fluorinated monoclinic HfO2(-111), with 18.3 F per nm², ligand transfer F* + SiHCl(CH3)2 → H* + SiFCl(CH3)2, which hands H to a top Hf atom (originally bonded to 5 F and 3 O), 1.31 nm² cell by RPBE//r2SCAN+rVV10 (remark: r2SCAN+rVV10 missed its lab check on barriers; the product has a lower form; the starting site has a lower form; the surface is metastable, as it has a lower form) -> overall activation barrier including product desorption (maximum energy increase from any state to a subsequent one) 1.46 eV
SiH2I2 adsorbed on 4H-SiC(0001), with one H on each top Si atom, coverage 1.02 per nm², intact by RPBE-D3//r2SCAN+rVV10 (remark: not checked against measurements) -> electronic adsorption energy ΔE_ads, exothermic negative -0.36 eV
GaAs (gallium monoarsenide), Cᵢ defect, neutral, 2 unpaired electrons, 1e20 defects/cm³ by PBEsol (partly with r2SCAN force constants) + T-matrix and Boltzmann transport (remark: the same calculation in r2SCAN missed its lab check; leaves out scattering by the defect's spin or reorientation; from a small supercell, whose images affect the defect strongly) -> mode-averaged phonon-defect scattering rate at 0.5 THz with only the interatomic force constants (IFCs) perturbed 0.070 ns⁻¹, mode-averaged phonon-defect scattering rate at 1 THz with only the interatomic force constants (IFCs) perturbed 1.9 ns⁻¹, mode-averaged phonon-defect scattering rate at 1.5 THz with only the interatomic force constants (IFCs) perturbed 68 ns⁻¹, mode-averaged phonon-defect scattering rate at 2 THz with only the interatomic force constants (IFCs) perturbed 52 ns⁻¹, mode-averaged phonon-defect scattering rate at 3 THz with only the interatomic force constants (IFCs) perturbed 53 ns⁻¹, mode-averaged phonon-defect scattering rate at 4 THz with only the interatomic force constants (IFCs) perturbed 6.9 ns⁻¹
the gas-phase ligand exchange RhH(CO)4 + In(CH3)3 → Rh(CH3)(CO)4 + InH(CH3)2 by PBE0-D3(BJ)//ωB97X-D3(BJ) (remark: not checked against measurements; a far lower saddle may exist) -> activation enthalpy at 298 K relative to the separated reactants on the singlet surface 166.6 kJ/mol
cubic ScAl [Pm3̄m, No. 221], Sc-site Na by r2SCAN -> q_Bader(Na) 0.75 e, Na magnetic moment 0 μB, Ω_rel 3.2 Å³, shortest Na-Al interatomic distance 2.95 Å, shortest Na-Sc interatomic distance 3.33 Å
cubic lanthanum sesquioxide [Ia3̄], B_{O} defect by HSE06 -> shortest B–O bond length, q = +1 1.39 Å, B displacement from the ideal lattice site, charge state +1 2.51 Å, shortest B–O bond length, q = 0 1.44 Å, B displacement from the ideal lattice site, charge state 0 1.93 Å, shortest B–O bond length, q = -1 1.55 Å, B displacement from the ideal lattice site, charge state -1 1.92 Å
bare GaN (101̄0) substrate, surface Ga atom (bonded to 4 N, and to Al of the adsorbate; 1.2 Å below the adsorbate-free surface's top heavy atom) beside intact adsorbed AlCl3, coverage 1.01 per nm² by HSE06 ΔSCF on r2SCAN+rVV10 geometries (remark: its lab check passed, but had no case like this; its calibration, in a metal, may not carry over; at best metastable, as a reacted form is lower) -> Ga 2p3/2 core ionization energy (relative to the vacuum level of the surface with no adsorbate, calibrated using one experimental peak) 1121.74 eV
a Si dangling bond (backed by two Si and one O) near the interface of HfO2 on Si(001), 0.4 Å into the Si from interface 1, the upper (001) face of Si against HfO2, total charge 0, reaction: Si• + HF → Si-F + H by LC-ωPBE (remark: one path at one site in one model; an end point may not be fully relaxed; not checked against measurements) -> E(separated products) − E(separated reactants) -0.33 eV
near-interface Si vacancy, Hf₀.₅Zr₀.₅O₂/SiO₂ on (001) Si, 1.7 Å into the Si from interface 1, the upper (001) face of Si against SiO2, at a site bonded to 4 Si by TASK (remark: one site in one model; one charge is only metastable; a nearby site is lower; a lower state of another sort isn't counted; the defect moves or rebonds away from this site; includes a wider rearrangement of the stack; the same calculation in HSE06 missed its lab check) -> ε(+2/+1) − E_VBM, Si -0.12 eV, ε(+1/0) − E_VBM, Si -0.74 eV
the reaction SiH3CH3* → SiH2CH3* + H* on Si-terminated Mo3Si(110) precovered with 7.4 Br per nm², 1.35 nm² cell by RPBE//rev-vdW-DF2 (remark: not checked against measurements) -> reaction energy at infinite separation of the adsorbed species 1.03 eV
SiO2 on Si3N4, N atom (bonded to 3 Si at 1.67 to 1.75 Å; bonded to the added Si; 6.4 Å into the amorphous Si3N4 from the other interface) at interstitial Si (charge +2; 6.8 Å into the amorphous Si3N4 from the interface) in a stack by HSE06 (remark: one small model of the interface; includes a wider rearrangement of the stack; a bond of the stack has broken) -> net charge on N from ground-state IAO population analysis -1.12 e
diffusion of chlorine along the Σ3 (111)[11̄0] symmetrical tilt grain boundary in face-centered cubic rhodium by RPBE (remark: the same calculation in r2SCAN missed its lab check) -> Cl_Rh–V_Rh pair migration barrier along [11̄0] 1.86 eV, Cl_Rh–V_Rh pair migration barrier along [112̄] 1.86 eV, migration energy of the Cl interstitial or interstitialcy along [11̄0] 1.13 eV, migration energy of the Cl interstitial or interstitialcy along [112̄] 1.13 eV